First-principles data

Task: estimate the transition-state theory on HSE06-D3(BJ)//r²SCAN+rVV10 result for the etch step (*O)3SiF + H2O(g) → (*O)2SiF(OH) + *OH (H2O breaking the Si-O back bond) on α-cristobalite SiO2(101) surface with 4.9 NH2 groups per nm² (1.63 nm² surface cell) (remark: r2SCAN+rVV10 missed its lab check on barriers; the surface is metastable, as it has a lower form).
Answer: base-10 logarithm of the reaction rate in s⁻¹ per unoccupied site, starting from the gaseous reactant at 1 Torr and 25 °C -14.6, base-10 logarithm of the reaction rate in s⁻¹ per unoccupied site, starting from the gaseous reactant at 1 Torr and 250 °C -7.7, base-10 logarithm of the reaction rate in s⁻¹ per unoccupied site, starting from the gaseous reactant at 1 Torr and 600 °C -4.0, log10 k (k in s⁻¹, reaction from the adsorbed state, 25 °C) -11.6, log10 k (k in s⁻¹, reaction from the adsorbed state, 250 °C) -1.6 and log10 k (k in s⁻¹, reaction from the adsorbed state, 600 °C) 3.6

Q: What does transition-state theory on r²SCAN+rVV10 give for the reaction Si-H* + VOCl3 → Si-VOCl2* + HCl (ligand exchange on a hydrogen-ended surface) on dimerized Si(100)-(2×1), θ(H) = 1 ML, one H on every dimer atom (1.18 nm² surface cell) (remark: not checked against measurements)?
A: The log₁₀ of the rate of crossing the barrier from the gas, per free site, in s⁻¹, at p = 1 Torr and T = 100 °C is -12.1, the log₁₀ of the rate of crossing the barrier from the gas, per free site, in s⁻¹, at p = 1 Torr and T = 200 °C is -9.2, the log₁₀ of the rate of crossing the barrier from the gas, per free site, in s⁻¹, at p = 1 Torr and T = 300 °C is -7.3, the log₁₀ of the rate of crossing the barrier from the gas, per free site, in s⁻¹, at p = 1 Torr and T = 400 °C is -5.9, the log10 of the surface reaction rate constant in s⁻¹, starting from the adsorbed state, at 100 °C is -5.0 and the log10 of the surface reaction rate constant in s⁻¹, starting from the adsorbed state, at 200 °C is -1.3.

Q: What does transition-state theory on HSE06-D3(BJ)//r²SCAN+rVV10 with a ωB97M-V cluster correction give for the etch step (*Ge)SiH3 + HCl(g) → *GeH + SiH3Cl(g) (HCl breaking the last Si-Ge back bond) on H-terminated Ge(111) (one H per surface Ge atom) (1.25 nm² surface cell) (remark: r2SCAN+rVV10 missed its lab check on barriers)?
A: The base-10 logarithm of the reaction rate in s⁻¹ per unoccupied site, starting from the gaseous reactant at 1 Torr and 25 °C is -21.2, the base-10 logarithm of the reaction rate in s⁻¹ per unoccupied site, starting from the gaseous reactant at 1 Torr and 250 °C is -11.2, the base-10 logarithm of the reaction rate in s⁻¹ per unoccupied site, starting from the gaseous reactant at 1 Torr and 600 °C is -5.8, the log10 k (k in s⁻¹, reaction from the adsorbed state, 25 °C) is -14.8 and the log10 k (k in s⁻¹, reaction from the adsorbed state, 250 °C) is -3.8.

Q: What does transition-state theory on HSE06-D3(BJ)//r²SCAN+rVV10 give for the etch step (*N)2SiF2 + CH3F(g) → (*N)SiF3 + *N(CH3) (CH3F breaking the Si-N back bond; once the site has reacted with 1 HF; the site also has a dative bond to *NH2) on β-Si3N4(0001) (F: 6.0 nm⁻², NH: 6.0 nm⁻²) (1.50 nm² surface cell) (remark: r2SCAN+rVV10 missed its lab check on barriers)?
A: The base-10 logarithm of the reaction rate in s⁻¹ per unoccupied site, starting from the gaseous reactant at 1 Torr and 25 °C is -41.0, the base-10 logarithm of the reaction rate in s⁻¹ per unoccupied site, starting from the gaseous reactant at 1 Torr and 250 °C is -22.9, the base-10 logarithm of the reaction rate in s⁻¹ per unoccupied site, starting from the gaseous reactant at 1 Torr and 600 °C is -13.0, the log10 k (k in s⁻¹, reaction from the adsorbed state, 25 °C) is -35.2 and the log10 k (k in s⁻¹, reaction from the adsorbed state, 250 °C) is -15.8.